Simulation summary

| formula | theory | remark | minimum energy thermochemically required for the reaction at 0 K [eV] |
|---|---|---|---|
| the gas-phase dissociative ionization e⁻ + ZrCpF2 → ZrCpF⁺ + F + 2 e⁻ | ωB97M-V//ωB97X-D3(BJ) | not checked against measurements | 12.69 |